DFT results

| Compound | Space group | Case | Method | Remark | Result |
|---|---|---|---|---|---|
| RuFeCoGa | F-43m | - | DFT (r2SCAN) | - | N(E) within ~0.4 eV of EF 0.585 states/eV per atom; degree of spin polarisation around EF -22.63 %; highest spin moment of any atom 3.019 μ_B |
| Sr3Zn8Ga3 | P-1 | neutral Zn vacancy (9-fold site), 28-atom cell | hybrid DFT (HSE06) | - | N(E) within ~0.4 eV of EF 0.342 states/eV per atom |
| Nb3WSe8 | - | neutral Se vacancy (site 3 of 4) in a sheet, 36-atom cell | DFT (PBEsol) | - | N(E) within ~0.4 eV of EF 0.469 states/eV per atom |
| Ru2Co3Ni5 | P3m1 | Pt(Ni) (site 4 of 5), 20% Pt | DFT (r2SCAN) | - | N(E) within ~0.4 eV of EF 1.106 states/eV per atom; degree of spin polarisation around EF -37.38 %; highest spin moment of any atom 2.078 μ_B |
| Y6PAs5 | C2/m | Zr(Y) (site 1 of 2), 1 in 18 | r2SCAN+SOC | doubtful | N(E) within ~0.4 eV of EF 0.126 states/eV per atom |
| Heusler FeCo2Ge | Fm-3m | Au substituting for Ge, 1 in 8 | DFT (PBEsol) | - | N(E) within ~0.4 eV of EF 0.972 states/eV per atom; degree of spin polarisation around EF -59.03 %; net spin magnetic moment per cell 43.05 μ_B; highest spin moment of any atom 2.858 μ_B |
| Zr4NiGe | I422 | C(i)^0, 24-atom cell | TM | - | N(E) within ~0.4 eV of EF 1.021 states/eV per atom |
| LiIrPb2O6 | R3 | - | DFT (LDA) | - | N(E) within ~0.4 eV of EF 0.376 states/eV per atom |
| Mg3Ni4P4 | C2/m | Cu(Ni), 1 in 12 | DFT (r2SCAN) | - | N(E) within ~0.4 eV of EF 0.385 states/eV per atom |
| L12 TiPt3 | Pm-3m | - | MS-B86bl | - | N(E) within ~0.4 eV of EF 0.628 states/eV per atom |
| Mo2ZnO4 | P-1 | - | r2SCAN+SOC | - | N(E) within ~0.4 eV of EF 0.300 states/eV per atom |
| Cr3NbTi2N6 | P3m1 | Vac(Cr)^0 (site 2 of 3), 48-atom cell | DFT (PBEsol) | - | N(E) within ~0.4 eV of EF 0.531 states/eV per atom; degree of spin polarisation around EF 24.32 %; net spin magnetic moment per cell 23.96 μ_B; highest spin moment of any atom 2.091 μ_B |